Simulation summary

[PBEsol] Si: silicon with 1 B and 1 Si added, structure 70493e: energy change from the start = -0.24 eV